Compound, Symmetry, Case, Theory, Remark, ⁹¹Zr isotropic hyperfine coupling constant [MHz]
m-zirconia, -, "V_O-V_O associate, charge -1, spin 1/2, on the O site with 4 Zr at a mean 2.21 Å and the O site with 4 Zr at a mean 2.21 Å, about Ci symmetry, nucleus: Zr with 5 O at 2.06 to 2.26 Å, with the most spin, mean of 2 alike", DD-PBE0 on HSE06 geometries, "hardly checked against measurements for such a metal; much of the isotropic part may be the PAW potential's error; the isotropic part is numerically unsure by about 3 MHz; the orbital term is left out, and may be large; the isotropic part lacks core polarization", 7.18
HfZrO4, Pc, "Ti on Hf's site, polar orthorhombic phase, Hf and Zr in alternate (001) planes, charge -1, spin 1/2, about C1 symmetry, nucleus: Zr with 7 O at 2.05 to 2.25 Å, 3.42 Å from the atom with the most spin", hybrid DFT (HSE06), hardly checked against measurements for such a metal; the isotropic part is numerically unsure by about 3 MHz; the isotropic part lacks core polarization, -4.66